[r2SCAN meta-GGA] monoclinic Dy2O3 [C2/m]: density = 9.06 g/cm³, energy above competing phases = 27 meV/atom; vs measured: Dy2O3 (Ia-3): density = 8300 kg/m³
[DFT (PBEsol)] LuTiSi [P4/nmm]: mean energy of a set of vacancies = 2.64 eV
[r2SCAN+rVV10] Gd2YO3BrF2 [P-3m1]: bulk modulus = 66 GPa
[G0W0@r2SCAN (with r2SCAN's spin-orbit coupling added)] LaBiOS2 [R-3m]: theoretical least direct gap by G0W0 with spin-orbit coupling = 1.47 eV, theoretical excess of the least direct gap over the band gap by G0W0 with spin-orbit coupling = 0.00 eV
[r2SCAN meta-GGA] AlSiAsO6 [P42nm]: density = 4.90 g/cm³, energy above competing phases = 62 meV/atom, cohesive energy = 5.53 eV/atom
[r2SCAN meta-GGA] Cs2KB6O10Br [Cm], (010) surface: ionization energy = 6.04 eV
[r2SCAN meta-GGA] Ni4Pd2In2N(111) surface [P4/mmm], spin-paired calculation: surface energy = 1.50 J/m²
[HSE06 hybrid DFT] Mg2GeSiP4 [I-4]: theoretical band gap = 2.07 eV